Computed values

crystal	symmetry	functional	real part of the relative permittivity at 633 nm	imaginary relative permittivity (2nk) at 633 nm
Rh-Ag-Zn compound RhAgZn6	Pmm2	r2SCAN	-7.3	17
Sr-Ag-Hg compound Sr2AgHg	Amm2	r2SCAN	-9.2	7.3
Sc-Hf-Pd-Al compound ScHfPd2Al4	Amm2	r2SCAN	-1.5	21
U-Rh-Al compound URhAl	P-62m	r2SCAN	1.4	25
Pt-Zn compound Pt5Zn6	Immm	r2SCAN	-10	16
Mg6CrVO8	P4/mmm	r2SCAN+U	2.7	0.17
Hf-Zn-Al compound HfZn11Al	C2/m	r2SCAN	5.0	40
Y8Ge3TeSe4	R-3m	r2SCAN+rVV10	5.5	9.7
Mg-Ag-Sn compound Mg2Ag4Sn	Immm	r2SCAN	-12	15
NiPd6Cu	P4/mmm	r2SCAN	-16	19
Sc-Co-Al compound Sc5CoAl4	P4/mmm	r2SCAN	3.2	25
Ru-Rh compound RuRh8	I4/mmm	r2SCAN	-41	36
Sc-Zn-Ga compound Sc2Zn15Ga2	R-3m	r2SCAN	3.4	32
Er-Cu-Pb compound ErCuPb	P63mc	r2SCAN	14	36
hafnium gallium germanide HfGa2Ge	I4/mmm	r2SCAN	-0.21	36
TbCu4Au	F-43m	r2SCAN	5.7	12
Mn-Fe-Zn compound Mn2Fe3Zn	P4/mmm	r2SCAN	-6.5	24
Ti-Mo-Zn compound TiMoZn6	P4/mmm	r2SCAN	4.9	14
Mg6GaO8	Fm-3m	r2SCAN	1.2	1.1
Nb3AsS3	P63/m	r2SCAN	8.8	14
lanthanum zinc aluminum silicide LaZn2AlSi	Imm2	r2SCAN	1.3	22
lanthanum platinum germanide LaPtGe	Imm2	r2SCAN	7.4	16
Y-Mg-Rh compound Y3MgRh2	P4/mmm	r2SCAN	-2.5	9.6
Fe-Au-Sn compound FeAuSn2	P-3m1	r2SCAN	-8.9	27